Calculated properties

At the r2SCAN level, a neutral native N interstitial in V2AlN (space group R-3m) (28-atom cell) shows a greatest distance moved by any host atom of 0.134 angstrom.
At the r2SCAN level, a neutral native F interstitial in CsScHgF6 (space group P312) (27-atom cell) shows a greatest distance moved by any host atom of 0.902 angstrom.
At the r2SCAN level, a neutral native S interstitial in CdHg2S3 (space group I-4m2) (30-atom cell) shows a greatest distance moved by any host atom of 1.058 angstrom.
At the HSE06 level, a neutral native Se interstitial in ordered Cd0.6Hg0.4Se (space group Cm) (30-atom cell) shows a greatest distance moved by any host atom of 1.125 angstrom.
At the r2SCAN level, a neutral native O interstitial in ScNiNO (space group Pmmm) (32-atom cell) shows a greatest distance moved by any host atom of 0.629 angstrom.
According to HSE06, a neutral P-on-Ga antisite in GaPO2S2 (space group P1) (36-atom cell) has a greatest distance moved by any host atom of 1.187 angstrom.
According to r2SCAN, a neutral B interstitial in Pd3Sb2S2 (space group I213) (28-atom cell) has a greatest distance moved by any host atom of 0.782 angstrom.
According to r2SCAN, a neutral H interstitial in Sr2AgBi (space group Fm-3m) (32-atom cell) has a greatest distance moved by any host atom of 0.338 angstrom.